When an O atom (bonded to 4 Ga; 3.74 Å from the defect) at an O vacancy (charge +2; the missing O was bonded to 3 Ga; nearest metals Ga at 1.9 Å, Ga at 1.9 Å, Ga at 2.0 Å, Ga at 3.1 Å and Ga at 3.2 Å) in amorphous form of Ga$_{2}$O$_{3}$ is calculated with r2SCAN (remark: such values missed their lab check; a learned potential made the glass), the NQCC C_Q for ¹⁷O is 2.54 MHz and the η$_{Q}$ is 0.73.
We ran optB88-vdW//rev-vdW-DF2 on CH$_{3}$NHC* → CH$_{2}$NHC* + H* on Co/Si-terminated CoSi$_{2}$(110) (remark: the same calculation in rev-vdW-DF2 missed its lab check) and found that its intrinsic activation energy of the surface step, from the adsorbed reactant is 1.27 eV.
We ran r2SCAN on cleavage on the (100) plane of SiO2 [P42/mnm] (rutile-type structure, cut between atomic planes 0.47 Å apart, with O outermost on both sides) and found that its energy per unit area to pull the two half-crystals rigidly apart by 1.4 Å is 4.043 J m⁻², its energy per unit area to pull the two half-crystals rigidly apart by 1.9 Å is 4.447 J m⁻², its energy per unit area to pull the two half-crystals rigidly apart by 2.6 Å is 4.677 J m⁻², its energy per unit area to pull the two half-crystals rigidly apart by 3.6 Å is 4.775 J m⁻² and its ideal work of separation (rigid, fully separated) is 4.798 J m⁻².
When polar Pca2₁ orthorhombic ZrO$_{2}$ (coherent (nucleation-free) switching with polar-spacer role reversal, (101) film, -2% biaxial strain) is calculated with HSE06 on r²SCAN+rVV10 geometries (remark: not checked against measurements; may be too low, as this method's own top may lie elsewhere), the ΔE$_{sw}$ (switching barrier) is 23.2 meV per formula unit.
We ran r²SCAN on r²SCAN+rVV10 geometries on one Ne atom in amorphous InGaZnO$_{4}$ network (at one cell's bottleneck, in a ring of 1 Ga, 1 In, 2 Zn and 4 O atoms, centred 1.48 Å from the nearest atom of the undisturbed glass, closest contact Ne to O 2.21 Å) (remark: not checked against measurements; a learned potential made the glass; bonds of the glass change) and found that its permeation barrier (highest point on the lowest-barrier path through the glass, relative to the free gas) is 2.54 eV and its percolation barrier for diffusion through the glass, measured from the deepest site is 2.38 eV.
When Sn diffusion along the [1$\bar{1}$00] symmetric tilt boundary with a (11$\bar{2}$1) boundary plane in hcp Ru is calculated with PBEsol (remark: the same calculation in r2SCAN missed its lab check), the total activation energy for diffusion along [1$\bar{1}$00] is 3.41 eV, the total activation energy for diffusion along [11$\bar{2}$$\bar{6}$] is 3.41 eV, the minimum activation energy over directions, referenced to bulk diffusion is -1.65 eV and the activation energy in the easiest direction minus the bulk value, plus the segregation energy is -2.20 eV.
We ran r2SCAN on a Zn atom (bonded to 4 O; to 3 O without the defect; 3.58 Å from the defect) at an O vacancy (charge +2; the missing O was bonded to 2 Ga and 1 Zn; nearest metals Zn at 2.0 Å, Ga at 2.2 Å, Ga at 2.9 Å, Zn at 3.3 Å and Ga at 3.5 Å) in amorphous Ga-Zn oxide (Ga:Zn = 1:1) (remark: not checked against measurements; a learned potential made the glass; without the cell's charged background, about 0.2 eV higher per unit of positive charge; with the core hole its sign may differ) and found that its initial-state Zn 1s binding energy relative to the average for zinc in the defect-free film is 0.48 eV and its defect-induced initial-state shift in the Zn 1s binding energy of the same atom is -0.10 eV.
We ran harmonic transition-state theory on optB88-vdW//rev-vdW-DF2 on the reaction Mo(PhEt)2* → Mo(PhEt)* + PhEt* on Mo(110) precovered with 0.6 PhEt per nm² (1.75 nm² cell, PhEt: ethylbenzene) (remark: the same calculation in rev-vdW-DF2 missed its lab check on clean surfaces' barriers; the path may rise further; only an estimate, as no saddle converged; may be too fast, as any rise to the separated fragments isn't counted) and found that its log10(k$_{1}$/s⁻¹), forward step, T = 200 °C is 2.6, its log10(k$_{1}$/s⁻¹), forward step, T = 300 °C is 4.4 and its log10(k$_{1}$/s⁻¹), forward step, T = 400 °C is 5.6.